We ran LAK on r2SCAN geometries on an O atom (neighbours Ga at 1.96 Å (which has 6 O), In at 2.10 Å (6 O), In at 2.14 Å (5 O); 2.59 Å from the defect) at interstitial H (charge -1; as H on metal; nearest metals In at 1.8 Å, In at 1.8 Å, Ga at 2.7 Å, Ga at 3.1 Å and In at 3.2 Å) in amorphous InGaZnO₄ (remark: such values missed their lab check; a learned potential made the glass; usually not the lowest form at this charge) and found that its electric quadrupole coupling constant C_Q of the O-17 nucleus is 4.69 MHz and its asymmetry parameter η of the electric field gradient tensor is 0.24.
When the reaction O-H* + Hf(OtBu)4 → O-Hf(OtBu)3* + tBuOH (Hf(OtBu)4 = tetrakis(tert-butoxo)hafnium) at a full inhibitor layer of bis(dimethylamino)dimethylsilane (bound by SiMe2(NMe2)2 + H* → SiC4H12N* + C2H7N; 2.1 per nm²), less one molecule per cell, on amorphous SiO₂ with 4.1 OH/nm² (1.45 nm² periodic slab, gas held at 10 Pa) is calculated with transition-state theory on HSE06-D3(BJ)//r2SCAN+rVV10 (remark: not checked against measurements; crowded by its periodic images; one patch of a glass that a learned potential made; the reference layer relaxed to a lower form; the slab has a lower form; with estimated vibrations), the log10 of the net rate per site in s⁻¹ at 150 °C, ignoring competing reactions is -0.1, the log10 of the net rate per site in s⁻¹ at 250 °C, ignoring competing reactions is -1.1 and the log10 of the net rate per site in s⁻¹ at 350 °C, ignoring competing reactions is -1.8.
We ran harmonic transition-state theory on r2SCAN+rVV10//rev-vdW-DF2 on SiF₂I₂* -> SiF₂I* + I* on PtSi(011) with Si termination, in the b < a < c setting (remark: the same calculation in rev-vdW-DF2 missed its lab check on barriers; the barrier may be too low, as DFT didn't follow the whole path) and found that its log₁₀ of the forward rate constant k_f (s⁻¹) at 200 °C is 10.2, its log₁₀ of the forward rate constant k_f (s⁻¹) at 300 °C is 10.7, its log₁₀ of the forward rate constant k_f (s⁻¹) at 400 °C is 11.1, its log10 of the reverse rate coefficient in s⁻¹ per surface site at 300 °C, for unit coverages of the reacting species is -4.7 and its common logarithm of the reaction probability per molecule striking the surface from the gas at 300 °C is -2.0.
When the Si-N cleavage reaction in silicon nitride wet etching by aqueous OH⁻ (model cluster SiF₃-NHSiH₃) (3 additional explicit H₂O, etchant at 1 mol L⁻¹, associative reaction path) is calculated with ωB97M-V/SMD//B3LYP-D4 (remark: this method missed its lab check), the ΔG(TS4) vs. separated reactants (Si–N cleavage, 25 °C) is -42.7 kJ/mol and the G(product complex) − G(separated reactants) at 25 °C is -95.4 kJ/mol.
We ran r2SCAN-D4//ωB97X-D3(BJ) on the gas-phase dissociative ionization e⁻ + RhH(chd) → Rh(chd) + H⁺ + 2 e⁻ (chd: 1,3-cyclohexadiene) (remark: not checked against measurements) and found that its thermochemical onset at 0 K is 16.71 eV.
We ran r²SCAN on Rh on Al's site in zinc-blende AlAs (F-43m) (remark: this charge state isn't settled) and found that its nearest-neighbour Rh–As distance, charge state 0 is 2.40 angstrom, its Rh off-site displacement, q = 0 is 0.23 angstrom, its nearest-neighbour Rh–As distance, charge state -1 is 2.45 angstrom and its Rh off-site displacement, q = -1 is 0.03 angstrom.
When Ir(MeCp)(cod) adsorbed on Ir(211) precovered with 7.7 O per nm² (1.82 nm² cell, cod: 1,5-cyclooctadiene) is calculated with rev-vdW-DF2 (remark: this method missed its lab check on clean surfaces; an adsorbed state may be short-lived; it binds differently on the clean surface), the weakening of adsorption relative to the clean surface (positive if weaker) is 2.03 eV.
We ran HSE on an interstitial boron atom in zinc-blende Si₀.₅Ge₀.₅ (an ordered alloy, charge 0, spin 1/2, about Cs symmetry, nucleus: Si with 4 Ge at 2.32 to 2.41 Å, 2.32 Å from the atom with the most spin, mean of 2 alike) (remark: this charge is never the stable one; the isotropic part lacks core polarization) and found that its ²⁹Si Fermi contact term is -20.6 MHz and its axial component b of the ²⁹Si hyperfine tensor (A∥ = a + 2b) is -1.91 MHz.
When the gas-phase ligand exchange WH2Cp2 + Al(CH3)3 → WH2(CH3)Cp + Al(CH3)2Cp is calculated with transition-state theory with Eckart tunneling on ωB97M-V//ωB97X-D3(BJ) (remark: not checked against measurements; part of the path wasn't followed, so the barrier may be higher), the log10 k at 100 °C (high-pressure limit, k in cm³ molecule⁻¹ s⁻¹) is -38.4, the log10 k at 200 °C (high-pressure limit, k in cm³ molecule⁻¹ s⁻¹) is -32.7, the log10 k at 300 °C (high-pressure limit, k in cm³ molecule⁻¹ s⁻¹) is -29.8 and the log10 k at 400 °C (high-pressure limit, k in cm³ molecule⁻¹ s⁻¹) is -27.7.
We ran r2SCAN on HSE06 geometries on a hafnium-for-silicon substitution in beta-Si₃N₄ (charge -1, spin 1/2, about Cs symmetry, nucleus: Si with 4 N at 1.67 to 1.77 Å, 2.95 Å from the atom with the most spin) and found that its ∫(ρ↑ − ρ↓) dV over the atom's Voronoi cell is 0.011 electrons.
We ran scalar-relativistic r2SCAN on the isolated neutral F–Y diatomic system (lowest electronic state identified) and found that its highest occupied molecular orbital (HOMO) energy at r = 1 Å is -2.43 eV, its highest occupied molecular orbital (HOMO) energy at r = 1.1 Å is -3.34 eV, its highest occupied molecular orbital (HOMO) energy at r = 1.2 Å is -3.41 eV, its highest occupied molecular orbital (HOMO) energy at r = 1.3 Å is -3.51 eV, its highest occupied molecular orbital (HOMO) energy at r = 1.4 Å is -3.62 eV and its highest occupied molecular orbital (HOMO) energy at r = 1.5 Å is -3.73 eV.
When Ru(0001)-supported Ti6 cluster (lowest-energy non-flat-lying structure) is calculated with r2SCAN+rVV10, the shortest intracluster Ti–Ti distance is 2.56 angstrom, the d_min(Ru_surf) is 2.31 angstrom, the total Bader charge of the cluster is 4.44 e, the μ_spin(cluster), Hirshfeld is 3.1 μB and the cluster–substrate binding energy excluding the relaxation of the detached cluster (positive = bound) is 21.23 eV.
When the gas-phase dissociative electron attachment e⁻ + LuBr3 → LuBr2⁻ + Br is calculated with r2SCAN-D4//ωB97X-D3(BJ) (remark: not checked against measurements), the thermochemical onset at 0 K is 3.06 eV.
We ran r²SCAN on shear displacement of 1/2[11̄1] across the (110) slip plane in Ta (#229) (normal strain of +3% across the plane (positive = tensile), σ_⊥ held at the resulting value and its work included) (remark: not checked against measurements) and found that its unstable stacking energy, atoms relaxed only perpendicular to the fault plane is 652 mJ/m², its position of the unstable stacking fault as a fraction of the slip vector (normal relaxation only) is 0.5 and its maximum restoring stress, relaxation along the plane normal only is 7.13 GPa.
When the etch step (*Si)(*SiH)2SiH + HF(g) + H2O(g) → (*Si)(*SiH)SiHF + *SiH2 + H2O(g) (HF breaking the Si-Si chain bond, with H2O as the proton's relay) on H-terminated Si(110) (one H per surface Si atom) (1.25 nm² surface cell) is calculated with rev-vdW-DF2//r2SCAN+rVV10 (remark: not checked against measurements), the combined adsorption energy E_ads of both molecules in the pre-reaction complex (negative if favourable) is -0.65 eV, the energy of reaction for infinitely separated reactants and products is -0.14 eV, the adsorbed product complex energy with respect to the isolated reactants is -0.31 eV and the E_des of the gaseous product is 0.18 eV.
We ran r2SCAN+rVV10//rev-vdW-DF2 on an adlayer of atomic Hf on Hf/N-terminated HfN(100) (1.03 nm² cell) (remark: not checked against measurements; may include the slab's own magnetism; the program warned about an electronic state) and found that its E_form per adsorbate (mean, 9.7 nm⁻², μ_Hf = bulk Hf) is -0.08 eV.
When a Ga atom (neighbours O at 1.84, 1.92 and 1.97 Å; H at 1.52 Å; nearest metal Ga at 2.89 Å; 1.52 Å from the defect) at interstitial H (charge -1; as H on metal; nearest metals Ga at 1.5 Å, Ga at 2.3 Å, Ga at 3.0 Å, Ga at 3.4 Å and Ga at 3.5 Å) in amorphous Ga₂O₃ is calculated with HSE06 on r2SCAN geometries (remark: such values missed their lab check; a learned potential made the glass; usually not the lowest form at this charge; includes a lasting rearrangement of the glass; the sign means little, as η is near 1), the C_Q(⁷¹Ga) is -30.2 MHz and the asymmetry parameter η of the electric field gradient tensor is 0.98.
We ran transition-state theory with Eckart tunneling on r2SCAN-D4//ωB97X-D3(BJ) on the gas-phase reaction SiCl3(CH2CH2CH3) + HOSiH2OSiH2OH → SiCl2(CH2CH2CH3)(OSiH2OSiH2OH) + HCl (path: proton relay through the neighboring OH; second reactant: a molecular model of a pair of neighbouring silanols; surface modeled: silica) (remark: not checked against measurements; the direct proton transfer may be lower; part of the path wasn't followed, so the barrier may be higher) and found that its log10 k at 100 °C (high-pressure limit, k in cm³ molecule⁻¹ s⁻¹) is -25.2, its log10 k at 200 °C (high-pressure limit, k in cm³ molecule⁻¹ s⁻¹) is -23.5, its log10 k at 300 °C (high-pressure limit, k in cm³ molecule⁻¹ s⁻¹) is -22.5 and its log10 k at 400 °C (high-pressure limit, k in cm³ molecule⁻¹ s⁻¹) is -21.7.
We ran B2GP-PLYP-D3(BJ)//ωB97X-D3(BJ) on the gas-phase dissociation AsMe2Ph → AsMe2 + Ph (remark: not checked against measurements) and found that its D_0 is 3.27 eV.
When a carbon-for-oxygen substitution complexed with a nitrogen-for-oxygen substitution in m-HfO₂ (lowest formation energy configuration for each q) is calculated with r²SCAN (remark: not checked against measurements), the P_min (q = +1, E_F at VBM), lowest principal value of the elastic dipole tensor P_ij (P > 0 for expansion) is -5.0 eV, the intermediate principal component of the defect elastic dipole in charge state +1, Fermi energy at the valence-band maximum, positive for a defect that expands the host is 2.4 eV and the largest principal elastic dipole component, q = +1, Fermi level referenced to and set at the VBM (positive sign for lattice dilation) is 4.5 eV.
We ran harmonic transition-state theory on r2SCAN+rVV10//rev-vdW-DF2 on the dissociation of adsorbed CH₂CHNH₂ into adsorbed CHCHNH₂ and H on the Al/Ni-terminated NiAl(110) surface (remark: the same calculation in rev-vdW-DF2 missed its lab check on barriers) and found that its log₁₀ of the forward rate constant k_f (s⁻¹) at 200 °C is 7.4, its log₁₀ of the forward rate constant k_f (s⁻¹) at 300 °C is 8.3, its log₁₀ of the forward rate constant k_f (s⁻¹) at 400 °C is 8.9, its log10 of the reverse rate coefficient in s⁻¹ per surface site at 300 °C, for unit coverages of the reacting species is 6.9 and its common logarithm of the reaction probability per molecule striking the surface from the gas at 300 °C is -0.6.
We ran PBE0-D3(BJ)//ωB97X-D3(BJ) on an intermediate in the gas-phase formation of NiHI(CO)₃ from Ni(CO)₃ and HI via oxidative addition (in the singlet state, with the new bonds and those yet to be cleaved) (remark: not checked against measurements) and found that its enthalpy relative to the separated reactants at 298 K is -29.1 kJ/mol.
We ran r²SCAN on Si-doped InP (F-43m, 6.25% of In sites substituted, 1.2×10²¹ cm⁻³) (periodic impurity array (q = 0), undoped r2SCAN+rVV10 latt. params., w/o SOC) (remark: the same calculation in HSE06 missed its lab check) and found that its rigid-band blue shift of the absorption edge of the undoped host at the same electron density is 1.125 eV, its rigid-band electron optical effective mass of the undoped host at equal carrier density is 0.301 m_e and its unscreened plasma frequency ħω_p (rigid-band model of the undoped host, same electron density) is 2.37 eV.
When 1L CuInP₂S₆ (CuInP₂S₆ structure type) (-2% in-plane biaxial strain, coherent polarization reversal, lattice parameters held fixed) is calculated with r²SCAN (remark: not checked against measurements), the switching barrier is 236.90 meV per 10-atom cell.